When ordered AlP0.8Sb0.2 (Imm2, orthorhombic) is calculated with DFT (PBE), the volume per atom is 22 Å3/atom.